Q: What does hybrid DFT (HSE06) give for NiAs-type TiSe(11-20) surface (space group P6$_{3}$/mmc) (5.0 Å thick layer) (remark: doubtful: it includes the strain energy of another functional's geometry)?
A: The E$_{surf}$ is 0.8 J/m2.